Ag2Br2Cl [C2/c] | r2SCAN+rVV10 | shortest Ag–Cl distance 2.58 Å | shortest Ag–Br distance 2.69 Å